{"compound": "pristine InAs (110) facet", "system": "surface As atom (bonded to H and 3 In; 0.4 Å below the adsorbate-free surface's top heavy atom) beside the adsorbed product of the step NH3 → NH2* + H* (NH3 dissociates at a bond to H), adsorption density 0.64 nm⁻²", "method": "HSE06 ΔSCF on r2SCAN+rVV10 geometries", "remark": "its lab check passed, but had no case like this; the product may have lower forms", "ΔEB(As 3d5/2) relative to the substrate line [eV]": 0.57}
{"compound": "pristine GaAs (110) facet", "system": "surface As atom (bonded to 3 Ga, and to Mg of the adsorbate; 0.2 Å below the adsorbate-free surface's top heavy atom) beside intact adsorbed MgCp2, adsorption density 0.74 nm⁻²", "method": "r2SCAN ΔSCF on r2SCAN+rVV10 geometries", "remark": "its lab check passed, but had no case like this; partly dissociated, with a bond stretched by over 18%", "ΔEB(As 3d5/2) relative to the substrate line [eV]": -0.18, "initial-state contribution to the substrate-referenced arsenic 3d5/2 binding-energy shift [eV]": -0.38, "final-state contribution to the As 3d5/2 core-level shift relative to the substrate peak [eV]": 0.20}